DFT results

Crystal	Symmetry	experimental value	Functional	Result
chalcopyrite ZnSiP2	I-42d	formation enthalpy -123.9 kJ/mol	r2SCAN	enthalpy of formation -0.40 eV/atom
alpha-Sr2CrO4	I4/mmm, No. 139	-	r2SCAN	enthalpy of formation -2.81 eV/atom
Sr3MgO	Pm-3m	-	LDA	average volume per atom 27.6 A^3/atom
rhombohedral RbAu3Si	R3m, No. 160	-	optB88-vdW	C44 20.11 GPa; Poisson's ratio νH in the Hill approximation 0.363; vL (polycrystal) 3.102 km s⁻¹; aggregate shear-wave velocity VS 1.437 km s⁻¹; elastic Debye temperature θD 167.6 K